Computed values

Crystal	Symmetry	Case	Functional	Remark	Result
cubic Au	Fm-3m, cubic	interstitial N at the coherent twin boundary on (111), relative to the most stable bulk site	PBEsol on rescaled r2SCAN geometries (VASP)	not checked against measurements	E$_{seg}$ (1.8 Å from the fault midplane, coordinated by 4 Au) -0.083 eV
cubic Mo	Im-3m, cubic	solute Pb on the (110) surface, unreconstructed vicinal (5 4 -1) surface, steps along [1-11], terrace width 11.5 Å, one Pb per 8.1 Å of step length, relative to Pb substituting for a surface-layer Mo atom at the terrace center	r2SCAN+rVV10 on rescaled PBEsol geometries	not checked against measurements; the guest largely left this site as it relaxed	relative energy of the solute on a first-layer Mo lattice site at the base of the step 1.58 eV
Cu	Fm-3m	solute Pt on the (100) surface, unreconstructed, with the step along [011], on the vicinal (9 -1 1) surface with terraces 11.4 Å wide, one Pt per 7.6 Å of step, relative to Pt in place of a top-layer Cu atom in the terrace's middle	r2SCAN+rVV10 on rescaled PBEsol geometries	not checked against measurements	E$_{site}$ (solute replacing Cu at the step edge) 0.03 eV; relative energy of the solute on a first-layer Cu lattice site at the base of the step -0.24 eV; site energy of the solute adsorbed at the step, with a bulk reservoir for the extra copper atom 0.60 eV; terrace adatom site energy E$_{site}$ (bulk reference for the extra host Cu atom) 1.16 eV
cubic AlSb	F-43m, cubic	Sb on Al's site at the intrinsic stacking fault on (111), charge q = 0, vs. the same site in the bulk crystal	r2SCAN (VASP)	not checked against measurements	site energy at 0.5 Å from the fault center toward the cation face (hexagonal stacking) -0.189 eV; site energy at 3.1 Å from the fault center toward the anion face (hexagonal stacking) -0.037 eV; relative energy of the site with local cubic stacking 4.0 Å from the fault midplane on the cation-face side -0.116 eV; relative energy of the site with local cubic stacking 11.2 Å from the fault midplane on the cation-face side -0.004 eV